[r2SCAN meta-GGA] (100)-oriented tetragonal tin(IV) oxide surface (space group P42/mnm, no. 136), rutile-type structure, 19.0 Å slab, relaxed in the 1×1 cell, cut between atomic planes 0.53 Å apart, with O outermost on both sides (remark: may be a surface state): ionisation potential (vacuum level minus highest occupied level) = 8.40 eV
[r2SCAN meta-GGA] PbS (space group Fm-3m), (111) surface, 17.3 Å slab, with a stepped cut in a cell of 8.45 × 8.45 Å at 60° (remark: may depend on the slab's thickness; may be a surface state): ionisation potential, lower of its 2 distinct values = 4.51 eV, depth of the highest occupied level below the vacuum level, larger of 2 distinct values = 4.97 eV